Calculated properties

We ran r2SCAN on the C_i-Ga_Si complex in 4H-SiC (4H polytype, charge +1, Cs symmetry, atom: the defect's C, with 1 C, 1 Si and 1 Ga as neighbours) and found that its largest principal self-force constant with all other atoms frozen is 82.2 eV/Å², its second-largest eigenvalue of the single-atom Hessian (all other atoms frozen) is 14.5 eV/Å² and its on-site IFC (softest axis, other atoms fixed) is 6.90 eV/Å².

When the S_O-P_Si complex in α-quartz SiO2 (No. 154) (charge +1, C1 symmetry, atom: the defect's P, with 3 O and 1 S as neighbours) is calculated with r2SCAN, the largest principal self-force constant with all other atoms frozen is 64.4 eV/Å², the second-largest eigenvalue of the single-atom Hessian (all other atoms frozen) is 58.3 eV/Å² and the on-site IFC (softest axis, other atoms fixed) is 42.3 eV/Å².

We ran r2SCAN on the O_i-H_i complex in α-Al2O3 (No. 167) (charge +1, C1 symmetry, atom: the defect's O, with 1 H, 1 O and 2 Al as neighbours) and found that its largest principal self-force constant with all other atoms frozen is 33.9 eV/Å², its second-largest eigenvalue of the single-atom Hessian (all other atoms frozen) is 18.2 eV/Å² and its on-site IFC (softest axis, other atoms fixed) is 13.7 eV/Å².

When the Si_Hf-C_O complex in m-HfO2 (charge +2, at a 3-fold site of O, C1 symmetry, atom: the defect's Si, with 4 O and 1 C as neighbours) is calculated with r2SCAN, the largest principal self-force constant with all other atoms frozen is 38.3 eV/Å², the second-largest eigenvalue of the single-atom Hessian (all other atoms frozen) is 29.0 eV/Å² and the on-site IFC (softest axis, other atoms fixed) is 18.7 eV/Å².

We ran r2SCAN on Ge on Si's site next to N on Si's site in diamond cubic Si (Fd-3m) (charge 0, C3v symmetry, atom: the defect's N, with 3 Si as neighbours) and found that its largest principal self-force constant with all other atoms frozen is 18.3 eV/Å², its second-largest eigenvalue of the single-atom Hessian (all other atoms frozen) is 17.9 eV/Å² and its on-site IFC (softest axis, other atoms fixed) is 5.00 eV/Å².

We ran r2SCAN on N_i in β-Si3N4 (No. 176) (charge +1, C1 symmetry, atom: the defect's N, with 1 N and 2 Si as neighbours) (remark: the structure may be metastable in r2SCAN) and found that its largest principal self-force constant with all other atoms frozen is 76.5 eV/Å², its second-largest eigenvalue of the single-atom Hessian (all other atoms frozen) is 23.3 eV/Å² and its on-site IFC (softest axis, other atoms fixed) is 7.70 eV/Å².